Calculated properties

| compound | case | functional | remark | result |
|---|---|---|---|---|
| amorphous In-Ga oxide (In:Ga = 1:1) | In atom (bonded to 6 O; 3.78 Å from the defect) at an O vacancy (charge +2; the missing O was bonded to 2 In and 1 Ga; nearest metals In at 2.1 Å, Ga at 2.5 Å, In at 2.6 Å, In at 3.2 Å and In at 3.3 Å) | r2SCAN meta-GGA | such values missed their lab check, which had only other elements; a learned potential made the glass; includes a lasting rearrangement of the glass | C_Q(¹¹⁵In) 182 MHz; electric field gradient asymmetry parameter 0.62 |
| low-density amorphous InGaZnO4 (5.53 g/cm³) | In atom (with a share of the trapped electrons; neighbours O at 2.13, 2.18, 2.24 and 2.26 Å; nearest metal In at 2.81 Å; 3.74 Å from the defect) at interstitial H (charge -1; as a hydroxyl; nearest metals Zn at 2.3 Å, In at 2.5 Å, In at 2.6 Å, In at 3.0 Å and Ga at 3.5 Å) | LAK on r²SCAN geometries | such values missed their lab check, which had only other elements; a learned potential made the glass; metals trap two of the electrons, and in HSE06 such forms are almost never as stable as charge +1; includes a lasting rearrangement of the glass; the sign means little, as η is near 1 | C_Q(¹¹⁵In) -199 MHz; electric field gradient asymmetry parameter 0.92 |
| amorphous In-Ga-Zn oxide (In:Ga:Zn = 10:1:1) | In atom (bonded to 6 O; 3.60 Å from the defect) at an O vacancy holding one H (charge -1; as H on metal; the missing O was bonded to 2 In and 1 Ga; nearest metals Ga at 2.0 Å, In at 2.7 Å, In at 3.0 Å, In at 3.1 Å and In at 3.4 Å) | r2SCAN meta-GGA | such values missed their lab check, which had only other elements; a learned potential made the glass; it may ionize in a larger cell; metals trap two of the electrons, and in HSE06 such forms are almost never as stable as charge +1; includes a lasting rearrangement of the glass | C_Q(¹¹⁵In) -206 MHz; electric field gradient asymmetry parameter 0.53 |
| a-In–Ga–Zn–O with cation ratio In:Ga:Zn = 4:1:1 | In atom (bonded to 6 O; 2.91 Å from the defect) at interstitial H (charge -1; as a hydroxyl; nearest metals In at 2.4 Å, Zn at 2.5 Å, In at 2.5 Å, In at 2.8 Å and In at 2.9 Å) | r2SCAN meta-GGA | such values missed their lab check, which had only other elements; a learned potential made the glass; metals trap two of the electrons, and in HSE06 such forms are almost never as stable as charge +1; includes a lasting rearrangement of the glass | C_Q(¹¹⁵In) 153 MHz; electric field gradient asymmetry parameter 0.66 |
| non-crystalline In-Zn oxide of metal composition In:Zn = 1:1 | In atom (with a share of the trapped electrons; neighbours O at 2.22, 2.33 and 2.38 Å; nearest metal Zn at 3.20 Å; 1.74 Å from the defect) at an O vacancy (charge 0; the missing O was bonded to 2 In and 1 Zn; nearest metals In at 1.7 Å, Zn at 2.0 Å, In at 2.2 Å, In at 3.1 Å and Zn at 3.8 Å) | r2SCAN meta-GGA | such values missed their lab check, which had only other elements; a learned potential made the glass | C_Q(¹¹⁵In) -247 MHz; electric field gradient asymmetry parameter 0.63 |
| amorphous In-Ga oxide (In:Ga = 3:1) | In atom (bonded to 5 O at 2.08 to 2.20 Å), defect-free, quenched sample 3 | r²SCAN with semicore states | such values missed their lab check, which had only other elements; a learned potential made the glass | C_Q(¹¹⁵In) -192 MHz |
| a-In–Ga–Zn–O with cation ratio In:Ga:Zn = 3:1:2 | In atom (bonded to 5 O; 3.70 Å from the defect) at an O vacancy (charge 0; the missing O was bonded to 2 In and 1 Ga; nearest metals In at 1.7 Å, In at 1.9 Å, Ga at 2.3 Å, In at 3.3 Å and In at 3.7 Å) | HSE06 on r²SCAN geometries | such values missed their lab check, which had only other elements; a learned potential made the glass; it may ionize in a larger cell | C_Q(¹¹⁵In) -205 MHz |
| a-In–Ga–Zn–O with cation ratio In:Ga:Zn = 2:1:1 | In atom (bonded to 5 O; 2.51 Å from the defect) at interstitial H (charge -1; as a hydroxyl; nearest metals In at 2.5 Å, In at 2.7 Å, Zn at 2.8 Å, Zn at 2.8 Å and In at 2.9 Å) | HSE06 on r²SCAN geometries | such values missed their lab check, which had only other elements; a learned potential made the glass; the structure isn't a minimum in HSE06; metals trap two of the electrons, and in HSE06 such forms are almost never as stable as charge +1; includes a lasting rearrangement of the glass | C_Q(¹¹⁵In) -211 MHz |
| a-In–Ga–Zn–O with cation ratio In:Ga:Zn = 2:3:1 | In atom (bonded to 5 O and 1 H; to 6 O without the defect; 1.93 Å from the defect) at an O vacancy holding one H (charge -1; as H on metal; the missing O was bonded to 1 In and 2 Ga; nearest metals Ga at 2.0 Å, In at 2.1 Å, Ga at 2.2 Å, Ga at 2.6 Å and Ga at 3.4 Å) | LAK on r²SCAN geometries | such values missed their lab check, which had only other elements; a learned potential made the glass; it may ionize in a larger cell; metals trap two of the electrons, and in HSE06 such forms are almost never as stable as charge +1 | C_Q(¹¹⁵In) 171 MHz |
| a-In–Ga–Zn–O with cation ratio In:Ga:Zn = 5:1:3 | In atom (bonded to 6 O; 2.52 Å from the defect) at interstitial H (charge -1; as a hydroxyl; nearest metals In at 2.5 Å, In at 2.6 Å, In at 2.6 Å, In at 2.7 Å and Zn at 3.4 Å) | HSE06 on r²SCAN geometries | such values missed their lab check, which had only other elements; a learned potential made the glass; it may ionize in a larger cell; metals trap two of the electrons, and in HSE06 such forms are almost never as stable as charge +1; includes a lasting rearrangement of the glass | C_Q(¹¹⁵In) 104 MHz |
| amorphous form of In2O3 | In atom (bonded to 5 O; 2.76 Å from the defect) at an O vacancy holding two H (charge +2; as one H on metal and a hydroxyl; the missing O was bonded to 4 In; nearest metals In at 2.0 Å, In at 2.3 Å, In at 2.4 Å, In at 3.0 Å and In at 3.7 Å) | r2SCAN meta-GGA | such values missed their lab check, which had only other elements; a learned potential made the glass | C_Q(¹¹⁵In) -315 MHz; electric field gradient asymmetry parameter 0.61 |
| a-In–Ga–Zn–O with cation ratio In:Ga:Zn = 5:1:6 | In atom (neighbours O at 2.11, 2.18, 2.24, 2.25 and 2.29 Å; H at 1.87 Å; nearest metal In at 3.07 Å; 1.87 Å from the defect) at an O vacancy holding two H (charge +2; as one H on metal and a hydroxyl; the missing O was bonded to 3 In; nearest metals In at 2.0 Å, In at 2.3 Å, In at 2.6 Å, In at 2.9 Å and In at 3.3 Å) | r2SCAN meta-GGA | such values missed their lab check, which had only other elements; a learned potential made the glass | C_Q(¹¹⁵In) 182 MHz; electric field gradient asymmetry parameter 0.40 |
| a-In–Ga–Zn–O with cation ratio In:Ga:Zn = 4:2:3 | In atom (bonded to 5 O; 3.63 Å from the defect) at interstitial H (charge +1; as a hydroxyl; nearest metals Zn at 2.4 Å, Zn at 2.5 Å, Zn at 2.6 Å, In at 2.8 Å and In at 3.6 Å) | LAK on r²SCAN geometries | such values missed their lab check, which had only other elements; a learned potential made the glass; includes a lasting rearrangement of the glass | C_Q(¹¹⁵In) -126 MHz |
| a-In–Ga–Zn–O with cation ratio In:Ga:Zn = 3:1:1 | In atom (bonded to 4 O; 3.21 Å from the defect) at an O vacancy holding two H (charge +2; as one H on metal and a hydroxyl; the missing O was bonded to 3 In and 1 Ga; nearest metals Ga at 1.7 Å, In at 2.3 Å, In at 2.6 Å, In at 2.9 Å and In at 3.3 Å) | LAK on r²SCAN geometries | such values missed their lab check, which had only other elements; a learned potential made the glass | C_Q(¹¹⁵In) 239 MHz |